Task: estimate the ωB97M-V//r2SCAN+rVV10 result for Cl₂ adsorbate on a clean GaN(10-10) substrate (coverage 1.01 per nm², reacted: split into Cl (on N) and Cl (on Ga), 1 Cl-Cl bond opened) (remark: not checked against measurements; other products may be lower).
Answer: reactive adsorption energy from the gas (negative if exothermic) -3.26 eV

Task: estimate the LAK on r2SCAN geometries result for an O atom (bonded to 1 Ga and 2 Zn at 1.84 to 1.95 Å) in a-In–Ga–Zn–O with cation ratio In:Ga:Zn = 1:1:4 (melt-quench model no. 3, without defects) (remark: such values missed their lab check; a learned potential made the glass).
Answer: quadrupole coupling C_Q of ¹⁷O 4.50 MHz

Q: What does rev-vdW-DF2//r2SCAN+rVV10 give for the reaction O-[C3H9Si]* + MoOCl4 → O-MoOCl3* + [C3H9Si]Cl at a full inhibitor layer of (dimethylamino)trimethylsilane (bound by SiMe3(NMe2) + H* → SiC3H9* + C2H7N; 2.8 per nm²), less one molecule per cell, on a-SiO₂ with a surface OH coverage of 4.1 per nm² (1.45 nm² surface unit cell) (remark: not checked against measurements; from a constrained structure, not a true saddle; one patch of a glass that a learned potential made; the slab has a lower form)?
A: The transition-state energy (relative to the separated reactants) is 1.49 eV and the activation barrier (from the adsorbed state) is 2.03 eV.

Task: estimate the r2SCAN + SOC result for B19 WIr (r2SCAN-relaxed structure, b < a < c).
Answer: product ρλ of resistivity and mean free path (constant mean free path, along a) 8.80 ×10⁻¹⁶ Ω m², product ρλ of resistivity and mean free path (constant mean free path, along b) 7.20 ×10⁻¹⁶ Ω m², product ρλ of resistivity and mean free path (constant mean free path, along c) 9.86 ×10⁻¹⁶ Ω m² and product ρλ of resistivity and mean free path (constant mean free path, from the conductivity's mean over directions) 8.47 ×10⁻¹⁶ Ω m²

Task: estimate the DFT (r2SCAN) result for a Ga atom (neighbours O at 1.86, 1.88 and 1.94 Å; nearest metal Zn at 2.77 Å; 3.88 Å from the defect) with the most spin in its sphere at an O vacancy holding one H (charge 0; as H on metal; the missing O was bonded to 1 Ga and 3 Zn; nearest metals Zn at 2.0 Å, Zn at 2.0 Å, Ga at 2.0 Å, Zn at 2.1 Å and Zn at 3.6 Å) in a-GaZnO (Ga:Zn = 1:1) (remark: a learned potential made the glass; this form is never the stable one in HSE06).
Answer: net s spin on the atom (in its PAW sphere) 0.100 electrons, net p spin on the atom (in its PAW sphere) 0.090 electrons and net d spin on the atom (in its PAW sphere) 0.015 electrons

Task: estimate the ωB97X-D3(BJ) result for an intermediate complex in the gas-phase insertion reaction of TiBr₄ with SiF₂ forming Ti(SiBrF₂)Br₃ (spin multiplicity 1, containing both the breaking and the forming bonds).
Answer: entropy at 298 K and 1 bar relative to the separated reactants -152.0 J/(mol K) and total Hirshfeld charge on the first reactant's atoms -0.03 e

Q: What does RPBE at r2SCAN's lattice give for a phosphorus-for-gallium substitution in GaAs (tetrahedral Td center with net charge +1) (remark: the cell may be too small)?
A: The mean distance from P to 4 As neighbours (for the defect's P, 64-site cell, one k-point) is 2.432 Å.

Task: estimate the RPBE on rescaled rev-vdW-DF2 geometries result for one Ta atom filling a single Si vacancy in the top atomic layer of the Si-terminated (10-12) facet of TaSi₂ (remark: the same calculation in rev-vdW-DF2 missed its lab check on pure metals).
Answer: substitution energy (Ta taken from solid Ta, Si returned to solid Si) 2.09 eV and segregation energy (from the like site 4.2 Å deep, negative if this site is favored) 0.32 eV

Task: estimate the hybrid DFT (HSE06) result for interstitial Na in zinc-blende SiGe in F-43m (an ordered alloy, in the lowest form on its migration path) (remark: not checked against measurements).
Answer: relaxation volume (charge +1, Fermi level at the valence band top) 15.9 Å³ and relaxation volume (charge +1, Fermi level at the conduction band bottom) 13.1 Å³

Task: estimate the DFT (PBEsol) result for V_Nb-mediated W_Nb diffusion in Nb (path: the lowest for long-range travel) (remark: a rival form or path lies close; an unconfirmed saddle; this method missed its lab check).
Answer: migration volume (positive if pressure raises the barrier) -0.2 Å³

Task: estimate the RPBE//rev-vdW-DF2 result for the reaction Al(CH3)2* + MoO2F2* → Al(CH3)2F* + MoO2F* on Mo(110) (remark: only an estimate, as no saddle converged).
Answer: activation barrier from the separately adsorbed reactants 0.62 eV

Task: estimate the ωB97X-D3(BJ) result for gaseous IrO2 (name: iridium dioxide).
Answer: Ir-O distance (center to ligand) 1.681 Å and O-Ir-O angle 167 degrees